## Zr3GaO [Cmcm], (010) surface
r2SCAN results
E_surf: 1.6 J/m²

## Pr3Co13B2 [P6/mmm, #191], (10-11)-oriented surface
r2SCAN results
E_surf: 1.8 J/m²

## ordered Mg0.5Zn0.5Te [P-4m2, #115], (001)-oriented surface
r2SCAN results
E_surf: 0.4 J/m²

## MnBe2 [P6_3/mmc, #194], (11-22)-oriented surface
r2SCAN results
E_surf: 2.7 J/m²

## double perovskite Sr2CaWO6 [P2_1/c, #14], (10-1)-oriented surface
r2SCAN+rVV10 results
E_surf: 1.4 J/m²

## NiZnAl4 [I4/mcm, #140], (211)-oriented surface, NM calculation
r2SCAN results
E_surf: 1.3 J/m²

## Cu2CdO4 [I4_1/a, #88], (213)-oriented surface
r2SCAN+U results
remark: may be polar
E_surf: 1.4 J/m²

## Mn5O8 [C2/m], (001) surface
r2SCAN+U results
E_surf: 1.2 J/m²

## NaAg4Ga2 [P4_2/mnm, #136], (110)-oriented surface
r2SCAN results
E_surf: 0.8 J/m²

## perovskite barium stannate, (110)-oriented surface
r2SCAN+rVV10 results
E_surf: 1.7 J/m²

## Li2MgGeTe4 [I-4, #82], (102)-oriented surface
r2SCAN+rVV10 results
E_surf: 0.5 J/m²

## MnAu3Al [P2_1/m, #11], (010)-oriented surface
r2SCAN results
E_surf: 0.9 J/m²

## ordered Ba0.25Sr0.75TiO3 [I4mm, #107], (110)-oriented surface
r2SCAN results
E_surf: 1.3 J/m²

## Ba2CaUO6 [P2_1/c, #14], (001)-oriented surface
r2SCAN results
E_surf: 0.9 J/m²

## ordered Hf0.75Zr0.25N [P-6m2, #187], (20-21)-oriented surface
r2SCAN results
E_surf: 2.2 J/m²

## Cu2ZnSiTe3S [Cm, #8], (11-1)-oriented surface
r2SCAN+rVV10 results
E_surf: 0.6 J/m²

## Zr3Si [P4_2/n, #86], (100)-oriented surface
r2SCAN results
E_surf: 1.9 J/m²

## CuSn2Sb3 [Cc, #9], (100)-oriented surface
r2SCAN results
E_surf: 0.5 J/m²

## Ag2HgSnTeS3 [Cm, #8], (001)-oriented surface
r2SCAN results
E_surf: 0.2 J/m²

## Sr3Fe2O5 [Immm, #71], (001)-oriented surface
r2SCAN results
E_surf: 0.7 J/m²

## Sr2Zn2As3 [C2/m, #12], (100)-oriented surface
r2SCAN results
E_surf: 0.7 J/m²

## Sc2Rh3Ge5 [C2/c, #15], (010)-oriented surface
r2SCAN results
E_surf: 1.1 J/m²

## aluminum carbide (Al4C3) [P6_3mc, #186], (21-30)-oriented surface
r2SCAN results
E_surf: 1.9 J/m²

## ScInTe2 [R-3m, #166], (0001)-oriented surface
r2SCAN results
E_surf: 0.1 J/m²

## CePd5Ag2 [I4/mmm, #139], (112)-oriented surface
r2SCAN+rVV10 results
E_surf: 1.7 J/m²

## SrLaMgTaO6 [Pc, #7], (001)-oriented surface
r2SCAN results
remark: may be polar
E_surf: 1.5 J/m²

## Mg5Ga6 [Cmmm, #65], (111)-oriented surface
r2SCAN results
E_surf: 0.8 J/m²

## NaTlS3 [Cm], (001) surface
r2SCAN+rVV10 results
remark: may be polar
E_surf: 0.3 J/m²

## Pt4Cu5Al [P-1, #2], (02-1)-oriented surface
r2SCAN results
E_surf: 1.7 J/m²

## KBaPSe4 [Pnma], (101) surface
r2SCAN+rVV10 results
E_surf: 0.3 J/m²

## La2In [P6_3/mmc, #194], (21-30)-oriented surface
PBEsol results
E_surf: 0.9 J/m²

## PbZrO4 [I4_1/a, #88], (112)-oriented surface
r2SCAN results
E_surf: 1.1 J/m²